First-principles data

CuAl₃O₅ (C2/m, no. 12) was studied in r²SCAN, where its net magnetic moment μ equals 0.0 Bohr magnetons per atom.

Ga₃MoO₆ (Cm, no. 8) was studied in r2SCAN+U, where its highest magnetic moment on any atom equals 1.71 μB, its saturation magnetic polarisation Js equals 0.00 T and its min(E_non-FM) − EFM equals -102 meV per magnetic atom.

Within r²SCAN, CrIrO₆ (R3̄, no. 148) is found to have a volume of 10 Å3/atom.

MgZrSnO₄ (Pc, no. 7) was studied in r2SCAN+rVV10, where its theoretical density equals 5.24 g/cm^3, its energy relative to competing phases equals 99 meV/atom and its atomization energy per atom equals 6.05 eV/atom.

Within r²SCAN, NbMnSi (P6̄2m, no. 189) is found to have a theoretical bandgap energy of 0.0 eV.

YAl3O6 (P21/c) (no spin) was studied in r²SCAN, where its formation energy equals -3.4 eV/atom.

Pt₃CTe (R3̄, no. 148) was studied in r2SCAN+rVV10, where its formation energy equals 0.2 eV/atom.

Within r2SCAN+DMFT at 600 K with a fixed double counting, paramagnetic, TaCr2C2P (P63/mmc) (double counting: fixed, bands: r2scan, kelvin: 600) is found to have a DMFT bandgap Eg in the PM phase of 0.0 eV, a largest persistent on-site moment along one axis in the paramagnetic DMFT solution of 0.52 μB and a largest unscreened (instantaneous) local moment along one axis within DMFT of 1.99 μB.